beta-CrPO4 (Cmcm, no. 63)
functional: r²SCAN, with a whole hole
O K-edge XANES first-peak cross section (full core hole): 0.496 Mb
position of the lowest-energy peak in the oxygen K-edge X-ray absorption spectrum calculated with a full 1s core hole: 532.78 eV
O K-edge E0 (first inflection, FCH): 531.8 eV
energy of the strongest O K-edge peak (full core hole): 537.0 eV

Zr3SnO8 (Fmm2, no. 42)
functional: r²SCAN+rVV10
mean atomic volume: 11.3 A^3/atom

Ba2HfO4 (I4/mmm, no. 139)
functional: PBE0
mean atomic volume: 16.7 A^3/atom

LiSc2Pt2 (Immm, no. 71)
functional: DFT-r2SCAN
computed band-gap energy: 0.00 eV